When the Mo2O3(1 0 0) surface in Pbcn, no. 60 (on: cation) is calculated with r2SCAN+U, the E_ads(O) on a metal or metalloid ion is -0.68 eV. We ran r2SCAN+U+rVV10 on the Cu4WO5(1 0 0) surface in I-4, no. 82 (on: cation) and found that its E_ads(O) on a metal or metalloid ion is 0.88 eV.